Simulation summary

| Formula | Case | Theory | Geometric thickness (center to center of the outermost atoms) [Å] | Average bond length at the dopant site (6 nearest neighbors) [Å] | Relative change in area per atom [%] |
|---|---|---|---|---|---|
| tungsten diselenide (WSe₂) | Nb_W defect in a sheet, Nb doping level: 25% | DFT-LDA | 3.368 | 2.549 | 1.668 |